Calculated properties

Compound; Space group; System; Method; Remark; Result
ScGe; I41/amd; -; DFT-r2SCAN; -; ρ(300 K) 59.0 uOhm cm
strontium bismuth telluride SrBi₂Te₄; R3̄m; -; r2SCAN and r2SCAN+rVV10; -; highest LO frequency of the IR-active modes 169 1/cm
CuAuF5; C2/c; -; r2SCAN+rVV10; without LO-TO splitting; top zone-centre optical mode 593 1/cm
magnesium tantalum nitride Mg₂TaN₃; C2/c; mobile holes (h⁺); HSE06 + SOC; -; "(S²σ/τ)_max at room temperature 3.7 ×10¹⁰ W/(m K² s); (S²σ/τ)_max at T = 600 K 11 ×10¹⁰ W/(m K² s); (S²σ/τ)_max at T = 900 K 25 ×10¹⁰ W/(m K² s)"